formula	space group	case	functional	remark	result
Cr at the Σ11 symmetric tilt grain boundary of bcc Mo with boundary plane (113) and tilt axis [1-10]	-	one solute per 0.99 nm² of boundary area	RPBE	the same calculation in r2SCAN missed its lab check	segregation energy from a substitutional site in bulk Mo (negative if bound) (most stable site) -0.71 eV
reaction Ni(EtCp)2* → Ni(EtCp)* + (EtCp)* on Ni(111)	-	-	harmonic transition-state theory on optB88-vdW//rev-vdW-DF2	the same calculation in rev-vdW-DF2 missed its lab check on barriers; only an estimate, as no saddle converged	log10 of the forward rate constant in s⁻¹ (200 °C) 6.3; log10 of the forward rate constant in s⁻¹ (300 °C) 7.3; log10 of the forward rate constant in s⁻¹ (400 °C) 8.0; log10 of the backward rate constant in s⁻¹ (300 °C, per site at unit coverages) -7.6; log10 of the reaction probability per collision from the gas (300 °C) 0.0
(2×1) Si0.5Ge0.5(100) with one hydrogen atom chemisorbed on each atom of the surface dimers	-	etch step H2O2(g) → H2O (near the surface, with no covalent bond to it) + O (on a further Ge and a further Si), with the surface's Ge-Si parted (the first reaction of H2O2 near the Ge-Si dimer bond of (*Ge)(*Si)(*SiH)GeH), at a site with one Ge that starts bonded to H at 1.54, Si at 2.40, Si at 2.46 and Ge at 2.44 Å, 1.22 nm² cell	HSE06-D3(BJ)//r2SCAN+rVV10	not checked against measurements; one random arrangement of the alloy	reaction energy (from the separated reactants to the product) -4.55 eV
hydroxylated (0001) surface of α-Al2O3 with a bridging OH density of 15.3 nm⁻²	-	C atom (in C9H24HfN3; bonded to 3 H and C; one of 3 alike) of the adsorbed product of the step O-H* + Hf(NEtMe)4 → O-Hf(NEtMe)3* + HNEtMe, θ = 0.73 nm⁻²	r2SCAN+rVV10	the product may have lower forms	shortest bond length C-H 1.09 Å; longest bond length C-H 1.10 Å
surface reaction Ni(CH2CHCH2)* + H* → Ni* + CH3CHCH2* on the Al-terminated Ni2Al3(10-11) surface	-	-	RPBE//rev-vdW-DF2	this method puts whole depositions too far uphill	reaction energy (each species adsorbed separately) 0.11 eV
reactant complex of the gas-phase protolysis VOCl3 + (CH3)2NNH2 → VO(CH3N(CH3)NH)Cl2 + HCl	-	in the singlet electronic state	ωB97X-D3(BJ)	-	H-Cl distance (bond that the reaction forms) 2.39 Å; H-Cl Mayer bond order (bond that the reaction forms) 0.05
hydroxylated wurtzite ZnO(0001) with a bridging OH density of 5.6 × 10¹⁴ cm⁻²	-	surface Zn atom (bonded to 4 O; 1.2 Å below the adsorbate-free surface's top heavy atom; one of 2 alike) beside the adsorbed product of the step O-H* + O-InMe2* → (O)2InMe* + CH4 (earlier: InMe3 binds at O-H and loses Me as CH4), θ = 0.92 nm⁻²	HSE06 ΔSCF on r2SCAN+rVV10 geometries	its lab check passed, but had no case like this; the slab has an unscreened polarization field; the slab's own field lowers the top's lines by roughly 0.2 eV against the substrate's; its calibration, in a metal, may not carry over; the product may have lower forms	core-level Zn 2p3/2 binding energy (from the vacuum level of the adsorbate-free surface, calibrated to one measured line) 1024.60 eV
bare rutile SnO2(110)	-	ordered monolayer of the phosphonic acid C11H25O4P (R-PO(OH)2 → RPO3H* + H*, R = 11-hydroxyundecyl, H* on a surface anion), 2.33 molecules per nm², 1 per cell	optB88-vdW on rev-vdW-DF2 geometries	not checked against measurements; sensitive to the slab's thickness; protons moved, so the layer isn't quite the equation's product	reaction energy per molecule (from the uncoated surface and the gas, negative if favourable) -5.04 eV
AlRu	Pm-3m	randomly placed Zn atoms on Ru sites, concentration 24% on the ruthenium sublattice, 11.8 per 100 sites overall, frozen ions, orientationally averaged	PBEsol + Kubo-Greenwood	-	residual resistivity 97.7 μΩ cm; residual resistivity per defect concentration 8.3 μΩ cm per % of sites
amorphous mixed oxide of indium, gallium and zinc in the atomic proportions 2:1:3	-	O atom (bonded to 2 Ga and 1 Zn; 2.98 Å from the defect) at interstitial H (charge +1; as a hydroxyl; nearest metals In at 2.7 Å, In at 2.8 Å, Zn at 2.8 Å, Zn at 2.8 Å and Ga at 3.1 Å)	r2SCAN	such values missed their lab check; a learned potential made the glass; includes a lasting rearrangement of the glass	quadrupole coupling C_Q of ¹⁷O 4.79 MHz; field-gradient asymmetry η 0.21
In(OH)2(H2O)–PH2 + H3O⁺(aq) (In–P acid hydrolysis, InP cluster model)	-	no further explicit waters, etchant at 1 mol/L, hydrolysis	ωB97M-V/C-PCM//B3LYP-D4	this method missed its lab check; the change with temperature is unreliable; the metal has fewer neighbors than in many solids, so may react far more easily than its film; the metal may hold too few waters; with so few waters the barrier may be far off; ωB97M-V's barriers on metals are below measured ones	log10 of the Eyring rate per bond in s⁻¹ (80 °C, 1 mol/L of etchant) -5.3; log10 of the Eyring rate per bond in s⁻¹ (160 °C, 1 mol/L of etchant) -2.2
N vacancy plus F close to the interface between Al2SiO5 and the (0001) face of GaN	-	distance from interface 1 1.5 Å, within GaN, (0001) Ga-face in contact with Al2SiO5	HISS	one site in one model; a metastable level in HSE06; the same calculation in HSE06 missed its lab check	transition level above valence band of GaN (+2/+1) 3.28 eV